a-InZnO (In:Zn = 2:1), Zn atom (bonded to 5 O; 3.43 Å from the defect) at an O vacancy (charge +2; the missing O was bonded to 3 In; nearest metals In at 1.9 Å, In at 2.2 Å, In at 2.5 Å, In at 3.0 Å and In at 3.2 Å) by DFT-r2SCAN (remark: not checked against measurements; a learned potential made the glass; without the cell's charged background, about 0.2 eV higher per unit of positive charge; with the core hole its sign may differ) → initial-state Zn 1s binding-energy shift (relative to its element's mean in the defect-free film) 0.22 eV, initial-state Zn 1s binding-energy shift (relative to the same atom without the defect) 0.12 eV
amorphous In-Zn oxide (In:Zn = 1:5), Zn atom (neighbours O at 1.92, 1.95 and 2.00 Å; H at 1.63 Å; nearest metal Zn at 2.64 Å; 1.63 Å from the defect) at interstitial H (charge -1; as H on metal; nearest metals Zn at 1.6 Å, Zn at 1.7 Å, Zn at 2.9 Å, Zn at 3.2 Å and Zn at 3.2 Å) by DFT-r2SCAN (remark: not checked against measurements; a learned potential made the glass; usually not the lowest form at this charge; includes a lasting rearrangement of the glass; without the cell's charged background, about 0.2 eV higher per unit of positive charge; with the core hole its sign may differ) → initial-state Zn 1s binding-energy shift (relative to its element's mean in the defect-free film) 0.27 eV, initial-state Zn 1s binding-energy shift (relative to the same atom without the defect) 0.12 eV
amorphous Ga-Zn oxide (Ga:Zn = 1:1), Zn atom (neighbours O at 1.93, 1.99, 2.01 and 2.05 Å; nearest metal Zn at 3.16 Å; 2.34 Å from the defect) at interstitial H (charge +1; as a hydroxyl; nearest metals Zn at 2.3 Å, Ga at 2.6 Å, Ga at 2.6 Å, Zn at 2.6 Å and Zn at 2.7 Å) by DFT-r2SCAN (remark: not checked against measurements; a learned potential made the glass; without the cell's charged background, about 0.2 eV higher per unit of positive charge; with the core hole its sign may differ) → initial-state Zn 1s binding-energy shift (relative to its element's mean in the defect-free film) 0.54 eV, initial-state Zn 1s binding-energy shift (relative to the same atom without the defect) 0.52 eV
amorphous InGaZnO_x (In/Ga/Zn molar ratio 3/2/1), Zn atom (bonded to 4 O; 2.47 Å from the defect) at interstitial H (charge -1; as a hydroxyl; nearest metals Zn at 2.2 Å, Zn at 2.4 Å, Zn at 2.5 Å, In at 3.0 Å and In at 3.1 Å) by DFT-r2SCAN (remark: not checked against measurements; a learned potential made the glass; the structure isn't a minimum in HSE06; it may ionize in a larger cell; metals trap two of the electrons, and in HSE06 such forms are almost never as stable as charge +1; without the cell's charged background, about 0.2 eV higher per unit of positive charge; with the core hole its sign may differ) → initial-state Zn 1s binding-energy shift (relative to its element's mean in the defect-free film) -0.04 eV, initial-state Zn 1s binding-energy shift (relative to the same atom without the defect) 0.10 eV
a-GaZnO (Ga:Zn = 1:5), Zn atom (bonded to 4 O; 3.79 Å from the defect) at an O vacancy (charge +2; the missing O was bonded to 4 Zn; nearest metals Zn at 2.1 Å, Zn at 2.4 Å, Zn at 2.5 Å, Zn at 2.5 Å and Zn at 3.0 Å) by DFT-r2SCAN (remark: not checked against measurements; a learned potential made the glass; without the cell's charged background, about 0.2 eV higher per unit of positive charge; with the core hole its sign may differ) → initial-state Zn 1s binding-energy shift (relative to its element's mean in the defect-free film) 0.45 eV, initial-state Zn 1s binding-energy shift (relative to the same atom without the defect) -0.03 eV
a-GaZnO (Ga:Zn = 1:2), Zn atom (with a share of the trapped electrons; neighbours O at 1.92, 2.02 and 2.26 Å; nearest metal Ga at 2.38 Å; 4.93 Å from the defect) at an O vacancy holding one H (charge -1; as H on metal; the missing O was bonded to 1 Ga and 2 Zn; nearest metals Zn at 1.3 Å, Zn at 2.0 Å, Ga at 2.7 Å, Ga at 3.2 Å and Ga at 3.4 Å) by DFT-r2SCAN (remark: not checked against measurements; a learned potential made the glass; metals trap two of the electrons, and in HSE06 such forms are almost never as stable as charge +1; without the cell's charged background, about 0.2 eV higher per unit of positive charge; with the core hole its sign may differ) → initial-state Zn 1s binding-energy shift (relative to its element's mean in the defect-free film) 0.41 eV, initial-state Zn 1s binding-energy shift (relative to the same atom without the defect) 0.47 eV
amorphous InGaZnO_x (In/Ga/Zn molar ratio 1/1/2), Zn atom (bonded to 4 O; 3.39 Å from the defect) at interstitial H (charge -1; as a hydroxyl; nearest metals Zn at 2.5 Å, Zn at 2.5 Å, Zn at 2.7 Å, Ga at 2.8 Å and In at 3.1 Å) by DFT-r2SCAN (remark: not checked against measurements; a learned potential made the glass; it may ionize in a larger cell; metals trap two of the electrons, and in HSE06 such forms are almost never as stable as charge +1; includes a lasting rearrangement of the glass; without the cell's charged background, about 0.2 eV higher per unit of positive charge; with the core hole its sign may differ) → initial-state Zn 1s binding-energy shift (relative to its element's mean in the defect-free film) -0.22 eV, initial-state Zn 1s binding-energy shift (relative to the same atom without the defect) -0.34 eV
amorphous InGaZnO_x (In/Ga/Zn molar ratio 1/3/6), Zn atom (bonded to 3 O; to 4 O without the defect; 2.57 Å from the defect) at an O vacancy (charge 0; the missing O was bonded to 1 Ga and 3 Zn; nearest metals Zn at 1.4 Å, Ga at 1.6 Å, Zn at 2.4 Å, Zn at 2.6 Å and Zn at 3.3 Å) by DFT-r2SCAN (remark: not checked against measurements; a learned potential made the glass; includes a lasting rearrangement of the glass; with the core hole its sign may differ) → initial-state Zn 1s binding-energy shift (relative to its element's mean in the defect-free film) 0.73 eV, initial-state Zn 1s binding-energy shift (relative to the same atom without the defect) 0.48 eV
amorphous InGaZnO_x (In/Ga/Zn molar ratio 1/3/2), Zn atom (with a share of the trapped electrons; neighbours O at 1.96, 2.02 and 2.10 Å; nearest metal Zn at 2.48 Å; 1.66 Å from the defect) at an O vacancy with one H 2.6 Å away (charge -1; as H on metal; the missing O was bonded to 1 Ga and 3 Zn; the metals nearest to the vacant site are Ga at 1.5 Å, Zn at 1.7 Å, Zn at 1.8 Å, Zn at 3.0 Å and Ga at 3.3 Å) by DFT-r2SCAN (remark: not checked against measurements; a learned potential made the glass; metals trap two of the electrons, and in HSE06 such forms are almost never as stable as charge +1; without the cell's charged background, about 0.2 eV higher per unit of positive charge; with the core hole its sign may differ) → initial-state Zn 1s binding-energy shift (relative to its element's mean in the defect-free film) 0.73 eV, initial-state Zn 1s binding-energy shift (relative to the same atom without the defect) 0.70 eV
amorphous In-Ga-Zn oxide (In:Ga:Zn = 4:2:3), Zn atom (bonded to 4 O; 3.85 Å from the defect) at an O vacancy (charge 0; the missing O was bonded to 1 In, 1 Ga and 1 Zn; nearest metals Ga at 1.7 Å, Zn at 1.9 Å, In at 2.4 Å, Zn at 3.0 Å and Zn at 3.5 Å) by DFT-r2SCAN (remark: not checked against measurements; a learned potential made the glass; with the core hole its sign may differ) → initial-state Zn 1s binding-energy shift (relative to its element's mean in the defect-free film) 0.11 eV, initial-state Zn 1s binding-energy shift (relative to the same atom without the defect) 0.02 eV
amorphous In-Ga-Zn oxide (In:Ga:Zn = 1:4:1), Zn atom (with a share of the trapped electrons; neighbours O at 1.98 and 2.07 Å; nearest metal Ga at 2.47 Å; 1.25 Å from the defect) at an O vacancy (charge 0; the missing O was bonded to 2 Ga and 1 Zn; nearest metals Zn at 1.3 Å, Ga at 1.5 Å, Ga at 2.9 Å, Ga at 3.2 Å and Ga at 3.3 Å) by DFT-r2SCAN (remark: not checked against measurements; a learned potential made the glass; with the core hole its sign may differ) → initial-state Zn 1s binding-energy shift (relative to its element's mean in the defect-free film) 0.96 eV, initial-state Zn 1s binding-energy shift (relative to the same atom without the defect) 0.72 eV
a-GaZnO (Ga:Zn = 5:1), Zn atom (bonded to 4 O; 3.81 Å from the defect) at an O vacancy (charge +2; the missing O was bonded to 3 Ga; nearest metals Ga at 2.0 Å, Ga at 2.2 Å, Ga at 2.2 Å, Ga at 3.1 Å and Ga at 3.6 Å) by DFT-r2SCAN (remark: not checked against measurements; a learned potential made the glass; without the cell's charged background, about 0.2 eV higher per unit of positive charge; with the core hole its sign may differ) → initial-state Zn 1s binding-energy shift (relative to its element's mean in the defect-free film) 0.26 eV, initial-state Zn 1s binding-energy shift (relative to the same atom without the defect) -0.13 eV
amorphous InGaZnO_x (In/Ga/Zn molar ratio 1/1/4), Zn atom (bonded to 4 O; 3.41 Å from the defect) at an O vacancy holding one H (charge -1; as H on metal; the missing O was bonded to 2 Ga and 2 Zn; nearest metals Zn at 1.3 Å, Ga at 1.9 Å, Ga at 2.4 Å, Zn at 2.5 Å and Zn at 2.9 Å) by DFT-r2SCAN (remark: not checked against measurements; a learned potential made the glass; metals trap two of the electrons, and in HSE06 such forms are almost never as stable as charge +1; without the cell's charged background, about 0.2 eV higher per unit of positive charge; with the core hole its sign may differ) → initial-state Zn 1s binding-energy shift (relative to its element's mean in the defect-free film) 0.31 eV, initial-state Zn 1s binding-energy shift (relative to the same atom without the defect) 0.18 eV